Simulation summary

At the PBEsol level, perovskite-type SrTiO3 in which lead replaces 1 of the strontium atoms in 8 formula units (stress-free, space group R3, pseudocubic axes a ≤ b ≤ c, single domain at 0 K and fixed strain) (remark: the same calculation in r2SCAN+rVV10 missed its lab check; seems to include a switch that may be irreversible; the cell is polar, so this may be a frozen ferroelectric's response; omits the quantum motion that keeps real SrTiO3 non-polar) shows a differential permittivity along c averaged over fields from −1 to +1 MV/cm of 294, a ΔPc at 1 MV/cm (E ∥ c, stiffer sense) of 9.66 μC/cm2, an energy storage density at 1 MV/cm in the stiffer direction along the c axis of 4.21 J/cm³, a polarization change ΔP from 0 to 1 MV/cm along the softer of the ±c directions of 42.25 μC/cm2 and a c-axis energy storage density (ESD) at 1 MV/cm for the softer polarity of 5.32 J/cm³.
At the r²SCAN level, a Ga atom (neighbours O at 1.84, 1.89, 1.99, 2.02, 2.11 and 2.24 Å; nearest metal Ga at 2.90 Å; 2.59 Å from the defect) at interstitial H (charge +1; as a hydroxyl; nearest metals Ga at 2.6 Å, In at 2.7 Å, In at 2.8 Å, In at 2.8 Å and Ga at 3.1 Å) in amorphous In-Ga oxide (In:Ga = 2:1) (remark: such values missed their lab check; a learned potential made the glass) shows a ⁷¹Ga quadrupolar coupling constant C_Q of 20.1 MHz and an asymmetry parameter η of the electric field gradient tensor of 0.66.
At the r²SCAN level, an extra He atom in amorphous Ru50Ta50 (mean over cells, without zero-point energy) (remark: not checked against measurements; for H in metallic glasses such barriers are mostly above the measured ones; a learned potential made the glass) shows an apparent activation energy of He permeation per atom, gas-phase reference of 4.13 eV.
At the PBEsol ΔSCF on HSE06 geometries level, a Si atom (bonded to 3 O at 1.61 to 1.65 Å and 1 C at 1.82 Å; 1.3 Å from the defect's centre; 0.4 Å into the amorphous SiO2 from the interface) at a Si vacancy (charge -2; 0.7 Å into the 4H-SiC from the interface) in a stack of heterostructure of SiO2 on 4H-SiC with (11-20) substrate orientation (remark: atoms' shifts narrowly missed their lab check; one small model of the interface; atoms move off their sites; not converged with the cell's size; the frozen core made Si's shifts 12% too large in test molecules) shows a ΔBE (Si 2p, same atom, with defect minus without) of -0.10 eV, an initial-state Si 2p binding energy shift relative to the same atom in the defect-free structure of -0.64 eV and a core-hole screening contribution to the Si 2p shift with respect to the same atom in the absence of the defect of 0.54 eV.
According to RPBE on r2SCAN+rVV10 geometries, an MFM capacitor at V = 0 (film: Pca21 Hf0.5Zr0.5O2 (001), both electrodes: RuO2 (100) with O termination) (8 cation planes thick, ordered alloy, rutile RuO2 strained to fit the film, abrupt single-domain model, polarization counted from cubic fluorite, with 1/2 O added and 1/2 H added for each outermost cation at its top interface, polarized away from the top interface) (remark: the same calculation in HSE06 missed its lab check; sensitive to spin; the film became distorted at an interface) has an electron Schottky barrier height with polarization pointing away from the interface of 3.46 eV, a Φn (P pointing toward the interface) of 1.95 eV, a p-type Schottky barrier with polarisation pointing away from the interface of 0.70 eV and a hole barrier Φh at the interface with positive bound polarization charge of 2.21 eV.
At the HSE06 on r2SCAN+rVV10 geometries level, the antipolar Pbca phase of Hf0.5Zr0.5O2 with Tb substituted on 18.8% of the cation sites and 4.69% of the O sites vacant for charge compensation (stress-free, one quasi-random Hf13Zr13Tb6O61 cell) (remark: not checked against measurements; the polar phase is strongly distorted; a more distorted form of the stress-free polar phase is lower; the antipolar phase is strongly distorted; a more distorted form of the stress-free antipolar phase is lower) shows a ΔE vs. Pca2_1 of -15.4 meV per formula unit.
According to PBEsol on r2SCAN geometries, an added Co atom in a-Al2SiO5 (mean over cells' lowest sites) (remark: not checked against measurements; a learned potential made the glass) has a (+2/+1) defect level above the top of the valence band of 1.94 eV, a (+1/0) defect level above the top of the valence band of 2.38 eV and a (0/-1) defect level above the top of the valence band of 3.54 eV.
At the r2SCAN ΔSCF on r2SCAN+rVV10 geometries level, a surface Ga atom (bonded to 3 O, and to Cl of the adsorbate; level with the adsorbate-free surface's top heavy atom) beside reacted Cl2 (split into Cl (on O) and Cl (on Ga)) on clean β-Ga2O3(010) slab (coverage 0.73 per nm²) (remark: its lab check passed, but had no case like this; the surface is metastable, as it has a lower form; its calibration, in a metal, may not carry over; other products may be lower) shows a Ga 2p3/2 BE (vs. E_vac of the adsorbate-free surface, one-point calibration to experiment) of 1124.16 eV.
At the RPBE + harmonic transition-state theory on rescaled r2SCAN geometries and vibrations level, diffusion of interstitial Br in IrSi (iridium monosilicide) (Pnma) (at rest Br takes a site of Si and pushes that atom out, in the fastest direction, along [010]) (remark: not checked against measurements; the lowest interstitial has a host atom off its site, which may take a high barrier to reach; the small cell strains the interstitial, raising its energy; the small cell strains the saddle, raising its energy; most of the impurity would be trapped at vacancies, so a measured diffusivity would be lower) shows a log10 of the diffusion coefficient in m²/s at 100 °C of -25.2, a log10 of the diffusion coefficient in m²/s at 400 °C of -17.1, a log10 of the diffusion coefficient in m²/s at 800 °C of -13.4, a diffusion Ea (local Arrhenius slope, 400 °C) of 1.33 eV and a log10 D0 (D0 in m²/s, T = 400 °C) of -7.2.
At the LC-ωPBE-D3(BJ)/SMD//B3LYP-D4 level, Si-Ge bond breaking by HF(aq) plus H3O⁺(aq) in SiGe modeled as a Si(OH)3-GeH3 cluster (3 further explicit waters, etchant at 1 mol/L, its parts already together, associative path) (remark: this method missed its lab check; ωB97M-V's barriers for Ge and SiGe are far above those from measured etch rates) shows a ΔG‡(25 °C, largest rise from reactants or any earlier minimum) of 96.6 kJ mol⁻¹ and a log₁₀(k_TST/s⁻¹) per bond (25 °C, [preassociated etchant] = 1 M) of -4.1.
According to CCSD(T)//ωB97X-D3(BJ), GeF3(PH3)⁺ formation from gas-phase GeF4(PH3) (e⁻ + GeF4(PH3) → GeF3(PH3)⁺ + F + 2e⁻) (remark: not checked against measurements) has a reaction threshold energy from thermochemistry at 0 K of 12.22 eV.
According to ωB97M-V//ωB97X-D3(BJ), the product complex of the gas-phase abstraction Sc(N(CH3)2)3 + O → Sc(CH3NCH2)(N(CH3)2)2 + OH (triplet) (remark: not checked against measurements) has a H(298 K) − ΣH(free reactants, 298 K) of -379.7 kJ mol⁻¹.
At the r2SCAN on HSE06 geometries level, a B dopant on an Al site next to a B dopant on an Al site in AlN (aluminum nitride) (charge -1, spin 1/2, about C1 symmetry, nucleus: Al with 4 N at 1.90 to 1.96 Å, 3.06 Å from the atom with the most spin) (remark: this charge is never the stable one) shows a quadrupole coupling constant CQ(²⁷Al) of 4.03 MHz and a N↑ − N↓ in the atom's Voronoi cell of 0.017 electrons.
At the ωB97X-D3(BJ) level, the gas-phase protolysis NbH3Cp2 + CH3OH → NbH3(CH3O)Cp + CpH shows an activation entropy ΔS‡ at 298 K and 1 bar for the singlet pathway from isolated reactants of -145.6 J/(mol K) and a ΔZPVE from the separated reactants to the singlet TS of -10.8 kJ mol⁻¹.
According to rev-vdW-DF2, Ru(Me-amd)2(CO)2 adsorbed on Ru(0001) precovered with 1.9 Me-amd per nm² (1.59 nm² cell, Me-amd: N,N'-dimethylacetamidinate) has a maximum Ru-N bond length within the adsorbate of 2.19 Å, a maximum Ru-C bond length within the adsorbate of 2.16 Å and a maximum C-O bond length within the adsorbate of 1.22 Å.
According to RPBE, a Ga dangling bond (backed by three N) near the interface of SiO2 on the polar faces of Al0.25Ga0.75N (0.6 Å into the Al0.25Ga0.75N from interface 1, the metal face, (0001), of Al0.25Ga0.75N against SiO2, total charge 0, reaction: Ga-H + H′2 → Ga-H′ + HH′) (remark: one path at one site in one model; not checked against measurements) has an initial-state energy relative to the isolated neutral passivated site and gas-phase H2 of 0.52 eV and a final-state energy relative to the isolated neutral passivated site and gas-phase H2 of 0.52 eV.
At the optB86b-vdW level, a bilayer of GaSe-type Ga2SSe (S-Ga-Ga-Se from the bottom) on GaSe in AbbA CaaC stacking (sites lettered from the bottom, anions in capitals, strained to a common lattice) (remark: not checked against measurements; sensitive to the choice of valence shells) shows an E − E(AbbA BccB) of 2.66 meV per unit cell and a vertical distance between the nearest atomic planes of adjacent layers of 3.175 Å.
According to PBEsol, H atom adsorption on the (111) surface of Al (aluminum) (Fm-3m) (unreconstructed, with the B step (close-packed, with a triangular microfacet), on the vicinal (332) surface with terraces 13.1 Å wide, one H per 8.5 Å of step, with H at the step, bonded to 1 Al of the step's edge) (remark: converged only to about 0.04 eV) has a work function change relative to the clean surface of 0.16 eV.
According to RPBE, Ta at the Σ3(111)[1-10] symmetric tilt CTB of fcc Rh (1.33 solute atoms per nm²) (remark: the same calculation in r2SCAN missed its lab check) has a minimum segregation energy over all sites, relative to the most stable bulk Rh site (negative if bound) of -0.07 eV.
At the optB88-vdW//rev-vdW-DF2 level, *SiH3Cl → *SiH2Cl + *H on the Si/Ti-terminated Ti5Si3(0001) facet (remark: not checked against measurements; the program warned about an electronic state) shows a reaction energy with each species adsorbed separately of -1.05 eV.
According to HSE06 on r2SCAN geometries, an In atom (bonded to 5 O; 2.54 Å from the defect) at interstitial H (charge +1; as a hydroxyl; nearest metals Ga at 2.4 Å, In at 2.5 Å, In at 2.5 Å, Zn at 2.7 Å and Ga at 2.9 Å) in amorphous In-Ga-Zn-O (In:Ga:Zn = 1:3:2) (remark: such values missed their lab check, which had only other elements; a learned potential made the glass) has a quadrupole coupling constant C_Q of ¹¹⁵In of -262 MHz.
According to TASK on r2SCAN geometries, Be-substituted 4H-SiC (P63mc, 2.78% of Si atoms replaced, dopant density 1.3×10²¹ cm⁻³) (periodic array of neutral dopants, site beside 4 C (hexagonal), at the undoped r2SCAN lattice, site symmetry 3m, no spin-orbit coupling) (remark: not checked against measurements; another form is close in energy, and other methods may prefer it) has a doping-induced energy shift of the lowest sublevel of the split minority-spin conduction band minimum of 0.111 eV, a spectral weight carried by the lowest level split from the bottom of the conduction band, for minority spin of 89 %, a doping-induced conduction-band-edge shift ΔEc for the second-lowest split component (minority spin) of 0.403 eV and a spectral weight of the second-lowest-energy component of the split conduction band minimum in the minority-spin channel of 10 %.
According to LAK on r2SCAN geometries, an O atom (bonded to 2 In, 1 Ga and 1 Zn; 2.26 Å from the defect) at an O vacancy (charge +2; the missing O was bonded to 2 In, 1 Ga and 1 Zn; nearest metals Ga at 1.6 Å, Zn at 1.9 Å, In at 2.5 Å, In at 2.7 Å and In at 3.3 Å) in amorphous In-Ga-Zn-O (In:Ga:Zn = 2:1:2) (remark: such values missed their lab check; a learned potential made the glass; includes a lasting rearrangement of the glass; the sign means little, as η is near 1) has an oxygen-17 quadrupolar coupling C_Q of -3.39 MHz.
According to rev-vdW-DF2, the reaction Co(iPr-amd)2* → Co(iPr-amd)* + iPr-amd* on Co/Si-terminated CoSi2(110) (iPr-amd: N,N'-diisopropylacetamidinate) (remark: this method puts whole depositions too far uphill) has a reaction energy with each species adsorbed separately of -3.17 eV.
At the PBEsol ΔSCF on r2SCAN+rVV10 geometries level, a C atom (bonded to 3 H and N; one of 4 alike) of intact adsorbed SiMe2(NMe2)2 on hydroxylated anatase TiO2 (001) facet with 4.7 singly coordinated OH groups per nm² (coverage 0.78 per nm²) (remark: not checked against measurements; the real surface's full reconstruction is left out; at best metastable, as a reacted form is lower) shows a C 1s binding energy shift relative to C bonded to 3 H and one N in gas-phase SiMe2(NMe2)2 of -0.59 eV.
At the r²SCAN level, an O atom (bonded to 2 In and 1 Ga; 3.33 Å from the defect) at an O vacancy (charge 0; the missing O was bonded to 2 In and 2 Ga; nearest metals Ga at 1.7 Å, In at 2.3 Å, Ga at 2.4 Å, In at 2.5 Å and Ga at 3.5 Å) in amorphous In-Ga mixed oxide with a molar In-to-Ga ratio of 3:1 (remark: not checked against measurements; a learned potential made the glass; the structure isn't a minimum in HSE06; it may ionize in a larger cell; with the core hole its sign may differ) shows an O 1s binding energy shift in the initial-state approximation, relative to the O mean in the pristine film of -0.05 eV and an O 1s binding energy shift in the initial-state approximation, relative to the same atom without the defect of 0.08 eV.
According to PBEsol, random substitution of tantalum by indium in Ta (tantalum metal) (Im-3m) (3.0 per 100 lattice sites) has a N(EF) of 1.1 states/(eV atom).
At the rev-vdW-DF2 level, the reaction HCOOH* → HCO* + OH* on Ir(111) precovered with 1.9 (EtCp) per nm² (1.61 nm² cell) (remark: this method missed its lab check on clean surfaces' barriers; it binds differently on the clean surface; the clean surface's cell may differ in width) shows a change in transition-state energy from the clean surface, with both energies relative to the gas of 0.05 eV.
According to r2SCAN+rVV10, the polar Pca2₁ phase of Hf0.5Zr0.5O2 with 6.25 cat.% Mg and 12.5 cat.% Nb (stress-free, one quasi-random Hf13Zr13Nb4Mg2O64 cell, lowest unconstrained path found for polarization reversal in 32 formula units) (remark: not checked against measurements) has a polarization switching barrier of 39.5 meV per formula unit.
At the r²SCAN level, an O atom (bonded to 2 Ga and 1 Zn; 2.53 Å from the defect) at interstitial H (charge -1; as H on metal; nearest metals Zn at 1.7 Å, Ga at 1.7 Å, Ga at 2.6 Å, Ga at 2.6 Å and Ga at 3.3 Å) in amorphous Ga-Zn mixed oxide with a molar Ga-to-Zn ratio of 5:1 (remark: not checked against measurements; a learned potential made the glass; usually not the lowest form at this charge; without the cell's charged background, about 0.2 eV higher per unit of positive charge; with the core hole its sign may differ) shows an O 1s binding energy shift in the initial-state approximation, relative to the O mean in the pristine film of 0.34 eV and an O 1s binding energy shift in the initial-state approximation, relative to the same atom without the defect of 0.15 eV.
According to HISS, O on As's site in zinc-blende GaAs (F-43m) (net spin 0 μB at charge +1 and 1 μB at charge 0) (remark: one charge is never the lowest (negative U); such values missed their lab check) has a 0 K emission peak width (FWHM) for capture of a VBM hole by the 0 charge state of 0.20 eV.
According to r2SCAN (VASP), B interstitial at the (111) ISF in Au (gold) (Fm-3m) (relative to its lowest site in the bulk) (remark: not checked against measurements) has an E_seg (0.0 Å from the fault midplane, coordinated by 6 Au) of -0.346 eV, an E_seg (1.2 Å from the fault midplane, coordinated by 5 Au) of 0.226 eV, an E_seg (2.3 Å from the fault midplane, coordinated by 6 Au) of -0.184 eV, an E_seg (4.8 Å from the fault midplane, coordinated by 6 Au) of -0.018 eV and an E_seg (12.5 Å from the fault midplane, coordinated by 4 Au) of 0.480 eV.